Computed values

| Formula | Symmetry | Case | Method | Remark | Electronic density of states near the Fermi level (within about 0.4 eV) [states/eV per atom] |
|---|---|---|---|---|---|
| Ca₃Pd₄Al₄ | I4̄2m, No. 121 | neutral missing Ca atom, 33-atom cell | PBEsol | - | 0.479 |
| δ-AuSn | - | Si-on-Sn substitution, 4.17% Si | PBEsol | doubtful | 0.422 |